First-principles data

With HSE06 on r²SCAN geometries, we obtain for an O atom (bonded to 3 In and 1 Zn at 2.08 to 2.24 Å) in amorphous InGaZnO4 quenched at 270 K/ps (defect-free, melt-quenched sample 2) (remark: such values missed their lab check; a learned potential made the glass) a quadrupole coupling C_Q of ¹⁷O of 4.09 MHz.